{"compound": "a single Ru adatom on Mo(110)", "method": "r²SCAN+rVV10", "nearest Mo neighbor distance at the minimum-energy binding site [Å]": 2.37, "height above the topmost atom of the clean surface at the most stable adsorption site [Å]": 1.79, "Bader charge at the most stable site [e]": -0.62, "Hirshfeld spin moment (absolute value) of the adsorbed atom at its global-minimum adsorption site [μB]": 0.00}